Calculated properties

Bi2WO6 (BWO) in P2/c, No. 13 was studied in HSE06, where its calculated least direct gap equals 3.63 eV and its calculated band gap with spin-orbit coupling equals 3.22 eV.
Ca3TiO5 in P4/mmm, No. 123 was studied in HSE06, where its calculated least direct gap equals 3.78 eV.
YAlAs2 in I-42d, No. 122 was studied in HSE06+D3, where its calculated least direct gap equals 0.45 eV, its calculated band gap with spin-orbit coupling equals 0.42 eV, its density equals 4.94 g/cm³ and its energy above competing phases equals 321 meV/atom.
Within HSE06, TaNF2 in P-6m2, No. 187 is found to have a calculated least direct gap of 3.39 eV and a calculated band gap with spin-orbit coupling of 3.09 eV.
AsTeS2 in P1 was studied in HSE06, where its calculated least direct gap equals 1.59 eV.
LiSbS2 in C2/m, No. 12 was studied in HSE06, where its calculated least direct gap equals 2.32 eV.
Within HSE06, RuTaO5 in Cc is found to have a calculated least direct gap of 2.10 eV, a density of 7.58 g/cm³ and an energy above competing phases of 95 meV/atom.
Within HSE06, monoclinic lanthanum orthotantalate in P21/c, No. 14 is found to have a calculated least direct gap of 5.48 eV and a calculated band gap with spin-orbit coupling of 5.34 eV.
Y2ThO4ClF in P-3m1 was studied in r2SCAN, where its calculated least direct gap equals 2.88 eV.
Rb2CuTaTe2Se2 in C2/c, No. 15 was studied in HSE06, where its calculated least direct gap equals 2.53 eV.
Within HSE06, CaMgSe2 in R-3m is found to have a calculated least direct gap of 3.61 eV and a calculated band gap with spin-orbit coupling of 3.25 eV.
KNaSb(AsF6)F4 in P1, No. 1 was studied in HSE06, where its calculated least direct gap equals 4.99 eV and its calculated band gap with spin-orbit coupling equals 4.91 eV.
MgBe3Se4 in Amm2, No. 38 was studied in HSE06, where its calculated least direct gap equals 3.47 eV.
Within HSE06, Bi4As2Se3 in P-3m1, No. 164 is found to have a calculated least direct gap of 0.62 eV and a calculated band gap with spin-orbit coupling of 0.00 eV.
KNaGa2O4 in P2221 was studied in HSE06, where its calculated least direct gap equals 4.60 eV, its calculated band gap with spin-orbit coupling equals 4.59 eV, its density equals 3.88 g/cm³ and its energy above competing phases equals 30 meV/atom.
Within HSE06, ZnGaON in Pmn21, No. 31 is found to have a calculated least direct gap of 2.72 eV and a calculated band gap with spin-orbit coupling of 2.72 eV.
Within HSE06, karrooite (MgTi2O5) in Cmcm is found to have a calculated least direct gap of 4.58 eV, a density of 3.68 g/cm³ and an energy above competing phases of -9 meV/atom. As measured, it has a band gap of 3.4 eV (pseudobrookite) and a density of 3.58 g/cm³.
Within HSE06, MoTeO6 in Pc, No. 7 is found to have a calculated least direct gap of 3.04 eV.
Within HSE06, Ca2DyTaO6 in Pc (remark: 4f levels left out) is found to have a calculated least direct gap of 6.21 eV.
MgSiP2 in Pna21 was studied in HSE06, where its calculated least direct gap equals 2.68 eV. As measured, MgSiP2 (chalcopyrite, I-42d) has a band gap of 2.03 eV.
Within HSE06, half-Heusler NbIrGe in F-43m is found to have a calculated least direct gap of 1.96 eV and a calculated band gap with spin-orbit coupling of 1.27 eV.
CdSiP2 (cadmium silicon diphosphide) in Pca21, No. 29 was studied in HSE06, where its calculated least direct gap equals 2.22 eV and its calculated band gap with spin-orbit coupling equals 2.22 eV. Experimentally, CdSiP2 (chalcopyrite, I-42d) has a smallest direct gap of 2.75 eV (300 K, electroreflectance) and a band gap of 2.2 eV (0 K).
Within HSE06+D3, MgCd2ZnTe4 in I-4 is found to have a calculated least direct gap of 2.28 eV, a calculated band gap with spin-orbit coupling of 1.98 eV, a density of 5.44 g/cm³ and an energy above competing phases of 22 meV/atom.
PbHf7O15 in P21, No. 4 was studied in HSE06, where its calculated least direct gap equals 3.82 eV.
MgSiO3 (magnesium metasilicate) in P-1, No. 2 was studied in HSE06, where its calculated least direct gap equals 5.79 eV. As measured, MgSiO3 (enstatite, Pbca) has a band gap of 8.8 eV (300 K, normal-incidence specular reflectance).
Mg3Ni4O8 in R-3m, No. 166 was studied in r2SCAN+U, where its calculated least direct gap equals 1.57 eV.
NaGdI4 in P2/c was studied in HSE06, where its calculated least direct gap equals 4.09 eV.
Ca3HfSnO7 in Cc was studied in HSE06, where its calculated least direct gap equals 5.10 eV and its calculated band gap with spin-orbit coupling equals 5.05 eV.
Ba4Mg(CN2)4F2 in P21/c, No. 14 was studied in HSE06, where its calculated least direct gap equals 4.98 eV and its calculated band gap with spin-orbit coupling equals 4.96 eV.
Within HSE06, Cu2MoO4 in P4/nbm, No. 125 is found to have a calculated least direct gap of 3.29 eV, a calculated band gap with spin-orbit coupling of 3.24 eV, a density of 3.55 g/cm³ and an energy above competing phases of 55 meV/atom.
Ge2SiO6 in Ibam was studied in HSE06, where its calculated least direct gap equals 5.94 eV.
Within HSE06, LiCuMgSiS4 in I-4 is found to have a calculated least direct gap of 3.71 eV.